Calculated properties

monoclinic HfO$_{2}$, vacancy on the O sublattice paired with a Ba-on-Hf substitution, charge +1, spin 1/2, on the O site with 3 Hf at a mean 2.08 Å, about C1 symmetry, nucleus: Hf with 7 O at 2.02 to 2.32 Å, 4.81 Å from the atom with the most spin / PBEsol on HSE06 geometries (remark: this charge is never the stable one; the isotropic part lacks core polarization) / isotropic component of the ¹⁷⁷Hf hyperfine tensor: -0.59 MHz / ¹⁷⁷Hf dipolar HFC A$_{dip}$ (A∥ = A$_{iso}$ + 2A_dip): 0.04 MHz